1. GeIrO₄(100) surface [Cmmm, #65]: r2SCAN surface energy σ 1.22 J m-2